Simulation summary

| compound | symmetry | functional | result |
|---|---|---|---|
| tetragonal NiIr3Si2 | P-4m2 | r2SCAN | mean atoms-in-molecules (AIM) basin volume for Ni 11.9 Å^3; mean atoms-in-molecules (AIM) basin volume for Ir 19.6 Å^3; mean atoms-in-molecules (AIM) basin volume for Si 7.1 Å^3 |
| monoclinic BaSr3Ir2 | C2/m | r2SCAN+rVV10 | μ_Ba 0.03 μB |
| monoclinic Mg5VO6 | C2/m | r2SCAN+U | elastic shear modulus 129 GPa; Young's modulus E 309 GPa; Poisson's ratio σ 0.20; volumetric mass density 3.93 g cm⁻³; bulk modulus (K) 170 GPa; elastic anisotropy (universal index) 0.02 |
| triclinic Zr3(AsO4)4(O2)2 | P-1 | r2SCAN | d_NN(O–O) 1.20 Å; shortest As–O distance 1.66 Å; shortest Zr–O distance 2.00 Å |
| rhombohedral CaMg2Au4In | R-3m | r2SCAN | shortest Mg–Au distance 2.81 Å; shortest Au–In distance 2.82 Å; shortest Ca–Au distance 3.06 Å |
| tetragonal BaIn3Ge | I4mm | r2SCAN | ΔH_f -0.4 eV/atom |
| orthorhombic SrRu2Si2 | Fddd | r2SCAN | reflectance at a wavelength of 450 nm 45 %; reflectance at a wavelength of 550 nm 42 %; reflectance at a wavelength of 633 nm 43 %; reflectance at a wavelength of 650 nm 43 % |
| Sr2MgIr3As4 | P-4m2 | r2SCAN | ρλ figure of merit along the worst transport axis 32.6 ×10⁻¹⁶ Ω m² |
| Mn4Ge2CN | P-3m1 | r2SCAN | n(C 2p) per atom summed over filled states 3.5; DOS-weighted average of E − E_F over occupied C 2p states -4.53 eV; n(N 2p) per atom summed over filled states 4.4; DOS-weighted average of E − E_F over occupied N 2p states -5.39 eV |
| C18H12F3NO3 | P-1 | r2SCAN+rVV10 | m_h* (10° from b) 12 m_0; hole effective mass at 22° from the a* axis 35 m_0 |
| tetragonal RaCeMn2O5 | P4/mmm | r2SCAN+U | unscreened intraband plasma energy 2.12 eV; lowest plasmon energy ħω_pl 1.30 eV; optical transparency window width ΔE above the plasmon 1.46 eV; solar absorptance α_s (opaque) 76 %; visible light transmission (VLT) through a 10 nm film 91 %; mean ε2 over 800–2500 nm (interband only, no Drude term) 0.55 |
| rhombohedral Ti2AgC | R-3m | r2SCAN | density of states at the Fermi level 0.66 per eV per atom |